CsNaBeF4 [P63, no. 173]
functional: r2SCAN
mean atomic volume: 17.8 Å³/atom

6H-silicon carbide, P63mc starting geometry
functional: r2SCAN
calculated minimum direct energy gap: 3.563 eV
experiment: SiC (cubic, F-43m): smallest direct gap = 6.0 eV (300 K)

YInN2 [P4/mmm, no. 123]
functional: PET-OMat-S (machine-learned potential)
bulk elastic modulus: 148 GPa

Mg2CdZn2O5 [R3m, no. 160], R3m atomic arrangement with 10% mixed pairs
functional: PBEsol+D3
remark: doubtful: it includes the strain energy of another functional's geometry
formation energy from the elements: -1.89 eV per atom